Calculated properties

PBEsol predicts that Hf3SnH (Pm-3m) (remark: without LO-TO splitting) has a top optical phonon of 886 cm⁻¹.

PBEsol predicts that AgCu3Ga2 (P3m1) (remark: without LO-TO splitting) has a top optical phonon of 234 cm⁻¹.

PET-OMAD-S (machine-learned potential) gives As2BaCu4 (#65) (remark: without LO-TO splitting) a top optical phonon of 252 cm⁻¹.

PBEsol predicts that Al2Ga3N4P (#8) (+2% biaxial strain in the (010) plane, other dimensions held) (remark: without LO-TO splitting) has a top optical phonon of 638 cm⁻¹.

r2SCAN predicts that CoCuNiSn2 (#156) (remark: without LO-TO splitting) has a top optical phonon of 268 cm⁻¹.

r2SCAN gives Mn2Fe2PdPt (P2/m) (remark: not the ground state; without LO-TO splitting) a top optical phonon of 287 cm⁻¹.

PET-OMat-S (machine-learned potential) predicts that Cd6S5Te (#156) (remark: without LO-TO splitting) has a top optical phonon of 278 cm⁻¹.

PET-MAD-S 1.6 (machine-learned potential) gives Co2Cu2In2TiZr (#115) (+0.8% biaxial strain in the (110) plane) (remark: without LO-TO splitting) a top optical phonon of 232 cm⁻¹.

PBEsol gives Ba2AlTaO6 (Fm-3m) (at 4 GPa) (remark: without LO-TO splitting) a top optical phonon of 807 cm⁻¹.

r2SCAN gives Br4Cs2Pb (#12) (+2% biaxial strain in the (010) plane, other dimensions held) (remark: without LO-TO splitting) a top optical phonon of 120 cm⁻¹.

PET-OMat-S (machine-learned potential) gives BaLa2Se3 (#164) (remark: without LO-TO splitting) a top optical phonon of 170 cm⁻¹.

r2SCAN+D3(BJ) predicts that ClPo (#12) (+2.25% biaxial strain in the (001) plane) (remark: without LO-TO splitting) has a top optical phonon of 250 cm⁻¹.